DFT results

Cu3Ta7O19 in P63/m / DFT (r2SCAN) / nearest neighbours (Cu–O) 1.87 Å / nearest neighbours (Ta–O) 1.90 Å
zircon-type HfSiO₄, vacancy–Ti complex (V_Hf–Ti_Hf) / DFT (r2SCAN) (remark: Ti_Hf–v_Hf(-4) may not be converged) / transition level above valence band (-2/-4) 1.25 eV